Computed values

Si dangling bond with three Si back-bonds in the near-interface region of Si(001) covered by HfO₂, 0.6 Å into the Si from interface 1, the upper (001) face of Si against HfO2, total charge 0, reaction: Si• + NH3 → Si-NH2 + H; RPBE (remark: one path at one site in one model; the bonds that change differ from those named; the released atom ends up bonded, not free; the products have a lower arrangement; not checked against measurements); formation energy of the final state from the neutral dangling bond and gas-phase NH₃ 1.54 eV